lanthanum palladium silicide LaPdSi in I41md, No. 109 | r2SCAN+SOC | atomic volume: 22.4 Å3/atom
calcium gold phosphide CaAu4P2 in R-3m, No. 166 | AM05 | atomic volume: 18.2 Å3/atom